Computed values

| crystal | symmetry | method | remark | energy of mixing from Zr2CrMn3 and Hf2CrMn3 in the R-3m structure [meV/atom] |
|---|---|---|---|---|
| rhombohedral HfZrCrMn₃ | No. 160 | LDA | doubtful: it includes the strain energy of another functional's geometry | 0.895 |